DFT results

## Co4IrPd4 (Cmcm)
r2SCAN meta-GGA results
maximum local magnetic moment: 2.23 μB
volume magnetization μ_0M: 1.03 T
magnitude of the spin polarization at the Fermi level: 59 %
E(lowest non-FM order) − E(FM): 52 meV per magnetic atom

## Mo2N (Cmcm)
r2SCAN meta-GGA results
total magnetic moment per atom: 0.0 μ_B/atom